Within r²SCAN+rVV10, CaSc2O4 (Pnma) is found to have an energy separation to the next conduction band at the CBM of 0.52 eV, a minimum splitting between the top two valence bands near the VBM of 0.00 eV, a mh* along the lightest direction of 1.42 m0, an effective hole mass mh* along the direction of largest mass of 4.68 m0, a splitting between the spin-up and spin-down valence band maxima of 0.00 eV and a separation ΔE between the top valence band and the next lower band at the hole band edge of 0.10 eV.
KSbTe2 (R-3m) was studied in r²SCAN+rVV10, where its volume equals 35.0 Å^3/atom.
N48SbSc15W16 (P1) (NSP calculation) was studied in r²SCANh, where its computed band gap equals 1.28 eV.
Within r2SCAN, an isolated Cu solute atom in C3Mo2V2 (C2/m) is found to have an enthalpy of dissolution per Cu atom of 1.91 eV, a copper solution energy E_sol at saturation of 1.91 eV, a misfit volume of Cu of -1.0 Å3 and a heat of solution at saturation minus that from the element of 0.00 eV.
Within the study of adsorption in HSE06+D4 (starting from r²SCAN+rVV10's structures), the (100) facet of HfO4Si (I41/amd) is found to have a H* adsorption energy ΔE_ads (hybrid DFT, HSE06+D4) of 1.67 eV.
Within r2SCAN, the (001) facet of O7P2Sr2 (P-1) (against: GaN) (remark: from the mean of two faces 0.4 eV apart) is found to have an ionisation potential from a semi-local functional of 6.24 eV and a depth of the conduction band minimum below the vacuum level in semilocal DFT of 0.32 eV.
The (110) facet of AsCl4Cs10PS8 (Imm2) was studied in r2SCAN (remark: perhaps lowered by a distortion), where its surface energy γ equals 0.19 J/m².
AlGaO4Zn (P4322) was studied in r2SCAN, where its ρ_calc equals 5.44 g cm⁻³ and its E_coh equals 5.20 eV/atom.
Al16Ni7Ti6 (Fm-3m) was studied in r2SCAN, where its ρ_calc equals 4.64 g cm⁻³, its formation energy with respect to competing phases equals -29 meV per atom, its E_coh equals 4.68 eV/atom and its N(EF) equals 0.35 per eV per atom.
Within r2SCAN, F48Pb7Rb24Ru (P-1) (remark: the magnetic order is undecided) is found to have a maximum atomic magnetic moment μ_max of 1.16 μ_B and a μ_0M_s of 0.00 T.
Within r2SCAN, PS3Sc4 (I4/mmm) is found to have a ρ_calc of 3.54 g cm⁻³, a formation energy with respect to competing phases of 0 meV per atom, an E_coh of 5.59 eV/atom and a N(EF) of 0.40 per eV per atom.
The (001) surface of AgCd2GaS4 (I-42m) was studied in r2SCAN, where its surface energy γ equals 0.57 J/m².